First-principles data

Mn3AuN (Pm-3m, no. 221), substitutional arsenic on the nitrogen site, substituted fraction x = 1/8
functional: r2SCAN meta-GGA
remark: not the ground state
lattice constant a: 4.087 Å
mean distance from the doped site to its 6 nearest neighbours: 2.226 Å
change in volume per atom: 5.166 %